At the r²SCAN+D4 level, Sc3BiTe2 in Immm, orthorhombic shows a density of 6.45 g cm⁻³, a formation energy with respect to competing phases of 52 meV/atom and a Fermi-level density of states of 0.62 per eV per atom.